DFT results

Compound	Space group	System	Theory	Remark	Result
delafossite copper indium oxide	R-3m, No. 166	vanadium atom occupying a Cu lattice site, at the allowed chemical potentials that minimize its formation energy	r²SCAN with HSE06 band edges	further charges may be stable	formation energy with Fermi level at valence band top (charge +3) 3.95 eV; formation energy with Fermi level at valence band top (charge +2) 3.09 eV; formation energy with Fermi level at valence band top (charge +1) 3.61 eV
orthorhombic CsAgCl2	-	H_i center	r²SCAN+rVV10 with HSE06 band edges	further charges may be stable	transition level above valence band (+1/-1) 1.95 eV; transition level below conduction band (+1/-1) 1.84 eV
V0.75Mo2.25B2	P4/mbm	random alloy	r2SCAN	-	volume 11 Å³/atom
beta-silicon nitride	-	P_Si–Ge_Si pair	r2SCAN	Ge_Si–P_Si(-3) has rearranged away from the named sites; some electrons of Ge_Si–P_Si(-3) may be the host's own; Ge_Si–P_Si(-5) has rearranged away from the named sites; some electrons of Ge_Si–P_Si(-5) may be the host's own; Ge_Si–P_Si(-5) may not be converged	transition level above valence band (-3/-5) 4.90 eV
HfZrO4	Pc	Si on Hf's site next to Sr on Hf's site, an ordered alloy	r2SCAN	-	binding energy (positive if they attract) (Si_Hf(0) + Sr_Hf(-2) → Si_Hf–Sr_Hf(-2)) 0.86 eV
PbTi3O7 (1 0 1)	P21/m, No. 11	O-terminated, with Ti beneath	r2SCAN	-	outer atoms move out from slab middle (O) 0.11 Å
Sr2Cu2ZnO2S2	I4/mmm, No. 139	neutral Va_Cu center, Cu-rich	r2SCAN	-	unrelaxed formation energy -0.03 eV
CeRh2P2 (1 1 2)	P4/nmm, No. 129	Rh-terminated, with P beneath	r2SCAN	-	surface energy 1.1 J/m2
ditantalum silicide	I4/mcm, No. 140	dilute B_Si center	r2SCAN	with a chemical potential of -1.64 eV for the replaced atom	heat of solution from its element -1.27 eV
SrSc2S4	Pnma	Li on Sr's site, in the growth that favours it most	r²SCAN with HSE06 band edges	further charges may be stable	formation energy with Fermi level at valence band top (charge +1) 1.61 eV; formation energy with Fermi level at valence band top (charge 0) 1.46 eV; formation energy with Fermi level at valence band top (charge -1) 1.56 eV
Li3TlTiS4	P-43m, No. 215	Co_Li center, at the allowed chemical potentials that minimize its formation energy	r²SCAN+rVV10 with HSE06 band edges	further charges may be stable	formation energy with Fermi level in mid gap 0.36 eV
FePtTe4	P2/m, No. 10	-	r²SCAN+rVV10	-	exfoliation energy 30.5 meV/Å²; exfoliation energy 137 meV/atom; layer states at Fermi level 0.29 per eV per atom; layer band overlap 0.43 eV; layer work function 4.83 eV
HfGeS (1 0 0)	P4/nmm, No. 129	HfGeS-terminated, with HfGeS beneath	r2SCAN	-	tensile surface stress averaged over directions 1.1 N/m
BaCuScS3	Cmcm, No. 63	Va_S center, Wyckoff site 8f, x = 0, y = 0.37, z = 0.55, optimal growth conditions for forming this defect	r²SCAN with HSE06 band edges	further charges may be stable	formation energy with Fermi level in mid gap 1.83 eV
CuGa3As2Te2	P-4m2, No. 115	Eu_Cu center, at the allowed chemical potentials that minimize its formation energy	r²SCAN+rVV10 with HSE06 band edges	further charges may be stable	formation energy with Fermi level in mid gap 2.34 eV
BeCdSn2As4	I-4, No. 82	Sn_Cd center	r²SCAN+rVV10 with HSE06 band edges	further charges may be stable	transition level above valence band (+2/+1) 0.81 eV; transition level below conduction band (+2/+1) 0.02 eV; transition level above valence band (+1/0) 0.83 eV; transition level below conduction band (+1/0) 0.01 eV
C2H6KN4O4P	Fdd2	(010) surface, ending in H (out of NH) over NH (out of NH2), CO, O, H (out of NH2), NH, KP, N (out of NH) and NH2, from the bulk band edges	HSE06	-	electron affinity -0.3 eV
Ba4Si2Te5Se3	P1	(100) surface, ending in half a plane of Se over Ba2SiTe2 and TeSe, from the bulk band edges	HSE06	-	ionization energy 5.5 eV
B-tantala	-	Ge_Ta center	r²SCAN with HSE06 band edges	-	emission width at 300 K (electron capture at charge 0) 0.56 eV
RhAu2Zn3	P4/mmm	(001) surface, ending in half a plane of Zn over Au, Zn and Rh	r2SCAN	-	outer atoms move out from slab middle (Zn) -0.39 Å
LuAgSn	P-62m	(10-10) surface, ending in Ag over Sn and, on the other side, ending in LuAgSn over Ag	r2SCAN	-	mean surface energy 1.25 J/m²; mean tensile surface stress averaged over directions 1.1 N/m
A-lanthana	-	Va_La–Zr_La pair	HSE06	the host may rearrange around Zr_La–v_La(0); the host may rearrange around v_La(-1)	binding energy (positive if they attract) (Zr_La(+1) + v_La(-1) → Zr_La–v_La(0)) 0.93 eV
Cu2HgSiSe2S2	Fmm2, No. 42	F_S center, at the allowed chemical potentials that minimize its formation energy	r²SCAN with HSE06 band edges	-	formation energy with Fermi level in mid gap 0.93 eV
wurtz-stannite Ag2CdGeS4	-	Sb_Ge center, at the allowed chemical potentials that minimize its formation energy	r²SCAN with HSE06 band edges	-	formation energy with Fermi level at valence band top (charge +1) -0.19 eV; formation energy with Fermi level at valence band top (charge 0) 0.95 eV; formation energy with Fermi level at valence band top (charge -1) 2.30 eV
Tl3Cr2O8	R-3m, No. 166	-	r²SCAN+rVV10	-	theoretical band gap 0.2 eV
Co6Si2B (11-20)	P-62m, No. 189	terminated by 2 Co, with Si2B beneath	r2SCAN	-	work function 4.5 eV
ordered In0.75Ga0.25N	Cm, No. 8	excess electron self-trapped as a small polaron	r2SCAN	no self-trapped carrier was found	trapping energy 0.00 eV
Sr2Au3Si	Pmm2, No. 25	-	r2SCAN	-	states at Fermi level with spin-orbit coupling 0.39 per eV per atom
Al2TeSe2	I41md, No. 109	F_Te center	r²SCAN+rVV10 with HSE06 band edges	-	zero phonon line (electron capture at charge +1) 1.74 eV; relaxation energy (electron capture at charge +1) 1.00 eV; mean phonon energy (electron capture at charge +1) 16 meV; lower bound on the Huang Rhys factor (electron capture at charge +1) 61.2; classical barrier to nonradiative capture (electron capture at charge +1) 0.14 eV; emission peak if radiative (electron capture at charge +1) 0.74 eV
SrHf0.25Sn0.75O3	I4/mcm	random alloy	r2SCAN	The cell didn't keep the structure that is given, since the atoms of one kind of site moved 0.32 Å together, so its values are those of a distorted form	formation energy -2.8 eV/atom
BaAlNbO5	C2/c	Er on Ba's site, in the growth that favours it most	r²SCAN with HSE06 band edges	further charges may be stable	formation energy with Fermi level at valence band top (charge +1) -3.35 eV; formation energy with Fermi level at valence band top (charge 0) 0.51 eV
Dy4Te3S4	C2/m, No. 12	Va_S center, 4g site at (0, 0.28, 0)	r²SCAN+rVV10 with HSE06 band edges	further charges may be stable	unpaired electrons (charge +2) 0.00; unpaired electrons (charge +1) 1; unpaired electrons (charge 0) 0.00; unpaired electrons (charge -2) 0.00